Calculated properties

When CoAg (P-6m2) is calculated with GGA-PBEsol, the mean atomic volume is 14 Å3/atom.
We ran GGA-PBEsol on the (100) surface of InAlP2 (P-4m2) (14.0 Å film) and found that its E_vac − E_CBM is 4.5 eV.
When trigonal Ag2Al3 (P-3m1) is calculated with r²SCAN, the electronic DOS in a window of about ±0.4 eV centered on the Fermi energy is 0.262 states/eV per atom.
We ran GGA-PBE on tetragonal chromium disulfide (I-42d) and found that its computed band gap is 0.0 eV.
We ran GGA-PBEsol on the Mg_Sc defect in monoclinic ScGaAl2N4 (Pm) (biaxial ε∥ = +3% in (010) ∥ {11-20}_hex of the parent lattice, 1 of every 4) and found that its net μ_spin per cell is 0.992 Bohr magnetons and its largest single-site spin moment (m_max) is 0.241 Bohr magnetons.
We ran GGA-PBE on the (110) surface of indium(III) antimonide-I (7.0 Å thick film) and found that its E_vac − E_CBM is 4.3 eV. In experiments on the (110) surface of InSb (F-43m), the electron affinity is 4.59 eV (single crystal, (110) face, photoelectric threshold minus gap).
When hexagonal RuIr (P-6m2) is calculated with GGA-PBEsol, the electronic DOS in a window of about ±0.2 eV centered on the Fermi energy is 0.862 states/eV per atom and the average vF is 5.624 10⁵ m/s.
We ran SevenNet-0 (machine-learned potential) on the V_N⁰ defect (next to 2 Ge and 1 Si) in monoclinic GeSiN2O (Cm) (supercell size: 30 atoms, reference: pure elements) and found that its E_f is 2.8 eV.
We ran LDA on monoclinic BiTaSe4 (P2/m) (remark: doubtful: it includes the strain energy of another functional's geometry) and found that its ΔHf is -0.5 eV/atom.
When the V_Zn⁰ defect in zinc silicate-II (supercell of 28 atoms) is calculated with GGA-PBEsol, the average outward displacement of the defect's nearest neighbors is 0.095 angstrom and the maximum host-atom displacement is 0.110 angstrom.
When the (001) surface of tetragonal germanium (P4_32_12) (H-passivated thin film, t = 5.3 Å) is calculated with r²SCAN, the E_vac − E_CBM is 3.3 eV.
We ran GGA-PBEsol on orthorhombic AgPtGa8 (C222) and found that its mean atomic volume is 18 Å3/atom.